{"formula": "TaMn2", "sg": "#194", "xc": "r²SCAN", "net moment [μB per atom]": 0.8}
{"formula": "SnGeS2TeSe", "case": "free-standing 2D crystal, uniaxial strain of +3% in the sheet plane, transverse to the shortest primitive vector, no Poisson relaxation", "xc": "GGA-PBE", "mean distance to the nearest neighbour [Å]": 2.588, "height between the outermost atoms [Å]": 3.899, "shortest distance from Te to its first shell of neighbours [Å]": 2.849, "longest distance from Te to its first shell of neighbours [Å]": 2.973}
{"formula": "Ga2ScAlO6", "sg": "P1", "case": "+1.5% biaxial strain in the (100) plane, other dimensions held", "xc": "GGA-PBEsol", "mean distance to the nearest neighbour [Å]": 1.870, "shortest distance from Al to its first shell of neighbours [Å]": 1.774, "longest distance from Al to its first shell of neighbours [Å]": 2.124}
{"formula": "NdIr3B2", "sg": "#191", "case": "uniaxial strain ∥ [11-20]: +1.2%", "xc": "MACE-MPA-0 (machine-learned potential)", "volume [Å³ per atom]": 14}